First-principles data

| crystal | symmetry | case | functional | DOS near E<sub>F</sub> (about ±0.2 eV) [states/eV per atom] | near-E<sub>F</sub> spin polarization [%] | largest local magnetic moment (spin contribution) [Bohr magnetons] |
|---|---|---|---|---|---|---|
| FeCoB2 | Pmn21 | (100) surface, 7.5 Å film | PBE | 0.607 | -47.35 | 1.972 |